At the MPB, on r2SCAN with the gap of G₀W₀@r2SCAN level, olivine-type SnMg2Se4 (gap: G0W0, wavelength: 532, height: 106) shows a minimum pitch between two waveguides at 532 nm of 562 nm.
According to MPB, on r2SCAN with the gap of HSE06, olivine-type Mg2SiSe4 has a minimum pitch between two waveguides at 532 nm of 610 nm.